Simulation summary

Compound; Space group; Functional; Result
AgCa₃Ga₂; P4/mmm, tetragonal; r2SCAN; "Ca–Ga nearest-neighbor distance 3.14 Å; Ca–Ag nearest-neighbor distance 3.20 Å"
P₄Rh₆Sc; P6̄, hexagonal; r2SCAN; "λ at the reflectance dip 610 nm; reflectivity at the bottom of the spectral dip 48 %"
MnO₆Sr₂Te; P2₁/c, monoclinic; r2SCAN+U shifted to the HSE06 gap; "calculated energy difference ΔE (absorption onset minus band gap) 0.92 eV; direct absorption onset at α = 10 μm⁻¹ 4.11 eV; direct contribution to the absorption coefficient at 589 nm 0.00 per μm; η_max of an ideal 0.5 μm thick solar cell (direct transitions only) 2.5 %"
CaGaIr₂La; Imm2, orthorhombic; r2SCAN; "unscreened Drude ħω_p 3.67 eV; lowest principal unscreened plasma frequency 2.47 eV; energy of the lowest-lying plasmon 12.27 eV; total solar absorptance of an opaque surface 47 %; visible light transmission (VLT) through a 10 nm film 33 %; hyperbolic bandwidth 0.00 eV"
Rh₄Ru₅; I4/mmm, tetragonal; r2SCAN; "Bader partial charge averaged over Ru sites 0.12 e; Bader partial charge averaged over Rh sites -0.15 e"
MgNdPt; P6̄2m, hexagonal; r2SCAN; K_0 83 GPa
GeNiO₆Te; P3̄1c, trigonal; r2SCAN+U; "largest sphere-integrated spin magnetisation 1.76 μB; avg. spin splitting (VBM − 1 eV to VBM) 0.007 eV; mean spin splitting ⟨ΔE_s⟩ of the empty bands (lowest 1 eV) 0.011 eV; min E(other magnetic orders) − min E(altermagnetic orders) 1.8 meV per magnetic atom"
CaRh₅Sc₄; P4/mmm, tetragonal; r2SCAN; "real part of the dielectric function at 633 nm -7.2; imaginary part of the dielectric function at 633 nm 11"